Computed values

PBEsol run on Ba2OS (space group R-3m, no. 166), biaxially strained by +1% in the (0001) plane finished: energy relative to the unstrained cell = 1.355 meV/atom, mean in-plane stress, positive in tension = 0.934 GPa